Calculated properties

Q: What does r2SCAN give for the (001) facet of rock-salt YSe (d_slab = 17.1 Å)?
A: The work function φ is 2.52 eV.

Q: What does MS2 give for the (110) surface of B2 CoGa (Pm-3m) (6.1 Å film)?
A: The work function φ is 4.87 eV.

Task: estimate the PBE+D3(BJ) result for a two-dimensional structure of ordered MoS1.5Se0.5 (P2_1/m) (1 layer thick) (remark: doubtful).
Answer: electron affinity χ 3.84 eV

Task: estimate the PBEsol result for the (110) facet of AgO4I (I-42m) (d_slab = 7.4 Å) (remark: doubtful: it includes the strain energy of another functional's geometry).
Answer: specific surface energy 0.09 J/m²

Task: estimate the HSEsol result for a neutral vacant N site (site 1 of 4) in ordered In0.75Ga0.25N (P3m1) (32 atoms/cell).
Answer: theoretical largest gap near EF 1.404 eV, theoretical HOMO-LUMO energy gap ΔEHL 0.000 eV, total magnetic moment per cell 0.975 μB and largest local magnetic moment (spin contribution) 0.095 μB

Task: estimate the r2SCAN result for Rh2O3(II)-type In2O3 (remark: doubtful).
Answer: directionally averaged hole effective mass (harmonic mean) 2.041 mₑ

Q: What does SevenNet-0 (machine-learned potential) give for HfTa2Nb3N6 (Cm) (remark: doubtful: the cell and its end members may not have kept one structure)?
A: The HfNb5N6–HfTa5N6 mixing energy (C2/m endmembers as reference) is 1.645 meV atom⁻¹.

Task: estimate the PBEsol result for the (010) facet of Ta2NbP3 (Amm2) (d_slab = 8.2 Å) (remark: doubtful: the cell's symmetry or starting geometry may have kept it from a lower structure).
Answer: average DOS within approximately ±0.2 eV of the Fermi level 0.502 states/eV per atom

Task: estimate the revTPSS result for Mo replacing Hf in HfTa2C3 (I4/mmm) (1 of 5 replaced) (remark: doubtful: it includes the strain energy of another functional's geometry).
Answer: ΔE_sub 2.22 eV

Q: What does PBEsol give for a film, in (10-10) orientation, of PtCrSb2 (film thickness ~7 Å)?
A: The work function φ is 4.74 eV.

Task: estimate the r2SCAN result for the (010) facet of PdNiSi2 (Pmmn) (d_slab = 8.2 Å).
Answer: specific surface energy 1.35 J/m²

Q: What does PBEsol give for the (010) surface of Al2Cu (Cmcm) (17.5 Å film)?
A: The average DOS within approximately ±0.2 eV of the Fermi level is 0.349 states/eV per atom.